First-principles data

| compound | space group | system | functional | result |
|---|---|---|---|---|
| hexagonal Pd2CsBr6Cl3 | P-6m2 | - | r2SCAN+rVV10 | Vzz(Br) 78.88 10²¹ V/m²; EFG asymmetry parameter η at Br 0.02; NQR transition frequency ν(⁷⁹Br) 294.4 MHz; CQ(⁷⁹Br) 588.76 MHz |
| tetragonal PtTl2Br4 | I4/mmm | element: Br | r2SCAN with spin-orbit coupling | Vzz(Br) 36.18 10²¹ V/m²; EFG asymmetry parameter η at Br 0.10; CQ(⁷⁹Br) 270.0 MHz; NQR transition frequency ν(⁷⁹Br) 135.3 MHz |
| tetragonal NbPtNBr4 | P4 | element: Br | r2SCAN+rVV10 with spin-orbit coupling | Vzz(Br) 43.08 10²¹ V/m²; EFG asymmetry parameter η at Br 0.40; CQ(⁷⁹Br) 321.5 MHz; NQR transition frequency ν(⁷⁹Br) 164.9 MHz |
| tetragonal PtNa2Br4 | I4/m | - | r2SCAN | Vzz(Br) 38.14 10²¹ V/m²; EFG asymmetry parameter η at Br 0.03; NQR transition frequency ν(⁷⁹Br) 142.4 MHz; CQ(⁷⁹Br) 284.7 MHz |
| AlTeBr3Cl4 | P213 | element: Br | r2SCAN | Vzz(Br) 63.14 10²¹ V/m²; EFG asymmetry parameter η at Br 0.02; CQ(⁷⁹Br) 471.3 MHz; NQR transition frequency ν(⁷⁹Br) 235.7 MHz |
| vacancy-ordered double perovskite PdCs2Br6 | - | - | r2SCAN+rVV10 | Vzz(Br) 56.23 10²¹ V/m²; EFG asymmetry parameter η at Br 0.00; NQR transition frequency ν(⁷⁹Br) 209.87 MHz; CQ(⁷⁹Br) 419.73 MHz |
| monoclinic AuTlBr4 | C2/c | - | r2SCAN+rVV10 | Vzz(Br) 57.10 10²¹ V/m²; EFG asymmetry parameter η at Br 0.06; NQR transition frequency ν(⁷⁹Br) 213.2 MHz; CQ(⁷⁹Br) 426.2 MHz |
| orthorhombic BrF | Pnma | - | r2SCAN+rVV10 | Vzz(Br) 161.68 10²¹ V/m²; EFG asymmetry parameter η at Br 0.02; NQR transition frequency ν(⁷⁹Br) 603.47 MHz; CQ(⁷⁹Br) 1206.82 MHz |
| rhombohedral PtCu2Br6 | R-3 | - | r2SCAN+rVV10 | Vzz(Br) 47.27 10²¹ V/m²; EFG asymmetry parameter η at Br 0.57; NQR transition frequency ν(⁷⁹Br) 185.7 MHz; CQ(⁷⁹Br) 352.8 MHz |
| monoclinic YBrCl6 | C2/c | - | r2SCAN+rVV10 | Vzz(Br) -113.27 10²¹ V/m²; EFG asymmetry parameter η at Br 0.08; NQR transition frequency ν(⁷⁹Br) 423.1 MHz; CQ(⁷⁹Br) 845.5 MHz |
| tetragonal AgKBr4 | I4/mcm | - | r2SCAN+rVV10 | Vzz(Br) 56.63 10²¹ V/m²; EFG asymmetry parameter η at Br 0.17; NQR transition frequency ν(⁷⁹Br) 212.4 MHz; CQ(⁷⁹Br) 422.7 MHz |
| tetragonal GaCuBr4 | P-42c | - | r2SCAN+rVV10 | Vzz(Br) 35.22 10²¹ V/m²; EFG asymmetry parameter η at Br 0.64; NQR transition frequency ν(⁷⁹Br) 140.1 MHz; CQ(⁷⁹Br) 262.9 MHz |